zinc tin sulfide (Zn4SnS6) (Cc, monoclinic) by PBEsol → average electron effective mass 0.26 m_0